| Compound | Space group | Method | Bulk modulus [GPa] |
|---|---|---|---|
| tetragonal TiNb5In2 | I4/mmm | hybrid DFT (HSE06) | 148 |
| HfZr2TaN4 | P2/m | PET-OMat-S (machine-learned potential) | 263 |